DFT results

Within DFT (r2SCAN), neutral V<sub>Zn</sub> in InPdZn [Pnma] (in the zinc-rich limit) is found to have a formation energy E<sub>f</sub> of 0.8 eV.

Within DFT (r2SCAN), neutral V<sub>Mg</sub> in In<sub>2</sub>Ir<sub>2</sub>Mg<sub>3</sub> [R-3m] (in the magnesium-rich limit) is found to have a formation energy E<sub>f</sub> of 1.0 eV.

Neutral V<sub>O</sub> in AlO<sub>6</sub>Sc<sub>3</sub> [R-3] (in the oxygen-rich limit) was studied in DFT (r2SCAN), where its formation energy E<sub>f</sub> equals 7.0 eV.

Neutral V<sub>Hf</sub> in Hf<sub>2</sub>O<sub>6</sub>Ti [Pbcn] (in the hafnium-rich limit) was studied in DFT (r2SCAN), where its formation energy E<sub>f</sub> equals 15.9 eV.

Within hybrid DFT (HSE06), neutral V<sub>Se</sub> in ordered Mg<sub>0.75</sub>Cd<sub>0.25</sub>Se [P-43m] (in the selenium-rich limit) is found to have a formation energy E<sub>f</sub> of 3.8 eV.

Within r²SCAN+rVV10, a neutral Cu vacancy in Cu4HfTe4 [P-43m] (Cu-rich) is found to have a formation energy E<sub>f</sub> of -0.3 eV.

A neutral Ag vacancy in Ag2HgGeTeS3 [P1] (Ag-rich) was studied in r²SCAN+rVV10, where its formation energy E<sub>f</sub> equals 0.7 eV.

Neutral V<sub>Ag</sub> in kravtsovite (Ag<sub>2</sub>PdS) (in the silver-rich limit) was studied in DFT (r2SCAN), where its formation energy E<sub>f</sub> equals 0.1 eV.